First-principles data

YNi4B in P6/mmm was studied in r²SCAN, where its flat-surface solar absorptance equals 37 %, its negative of the ratio of the real to the imaginary part of the permittivity at 250 nm equals 0.35, its optical reflectivity at a wavelength of 250 nm equals 45 % and its daylight transmittance at a film thickness of 10 nm equals 21 %.

Within r²SCAN, LiPtSb in F-43m is found to have a flat-surface solar absorptance of 23 %, a negative of the ratio of the real to the imaginary part of the permittivity at 633 nm of 3.37, an optical reflectivity at a wavelength of 633 nm of 86 %, a daylight transmittance at a film thickness of 10 nm of 62 % and a 633 nm reflectivity contrast between light polarizations of 0 points.